Simulation summary

## Sc₄Mo₁₂N₂₁ (space group Cm)
PBEsol results
magnetic moment: 0.00 Bohr magnetons per atom